When the Σ13 (431)[-111] symmetric tilt grain boundary in bcc Mo (laterally clamped tension normal to the boundary at 0 K, bicrystal with 40 sites, least width 2.7 Å, boundary spacing 13 Å, 450 eV energy cutoff, clean bicrystal length as gauge length, tension counted positive) is calculated with DFT-r2SCAN (remark: not fully relaxed), the normal stress (at 14.25% strain) is 20.0 GPa and the normal stress (at 15% strain) is 18.9 GPa.